Simulation summary

According to r²SCAN on HSE06 geometries, Hf on Al's site next to Y on Al's site in wurtzite AlN (P63mc) (charge -1, spin 1, about Cs symmetry, nucleus: Al with 4 N at 1.82 to 1.90 Å, 5.47 Å from the atom with the most spin, mean of 2 alike) (remark: the isotropic part lacks core polarization) has an isotropic component of the aluminum-27 hyperfine interaction of 15.1 MHz and a ²⁷Al anisotropic hyperfine constant b (A∥ = a + 2b) of 0.72 MHz.
At the r²SCAN on HSE06 geometries level, a nickel interstitial in sapphire (Al<sub>2</sub>O<sub>3</sub>) (charge +2, spin 1, about S6 symmetry, nucleus: Al with 6 O at 1.83 to 2.03 Å, 3.69 Å from the atom with the most spin, mean of 6 alike) (remark: the isotropic part lacks core polarization) shows an isotropic component of the aluminum-27 hyperfine interaction of 1.96 MHz and a ²⁷Al anisotropic hyperfine constant b (A∥ = a + 2b) of 0.56 MHz.